Computed values

Compound  Method  Remark  Result
P6$_3$/mcm Ti$_5$Si$_3$ (0001)/P4$_2$/nmc HfO$_2$ (101) interface  r²SCAN+rVV10  this method failed a lab check: work of separation  work of interfacial separation 2.03 J m⁻²
P6$_3$/mmc Ta$_3$AlC$_2$ (0001)/R-3m KLaTe$_2$ (0001) stack  r²SCAN+rVV10 with HSE06 band edges  this method failed a lab check: a barrier's change between two metals on one substrate  Schottky barrier to the conduction band 2.01 eV; Schottky barrier to the valence band -0.0536 eV